Simulation summary

* MnReS4 in P-1, No. 2, -2.25% [001] uniaxial strain, lateral dimensions fixed: PBE+D3(BJ) (remark: doubtful) mean electron effective mass 3.42 m_e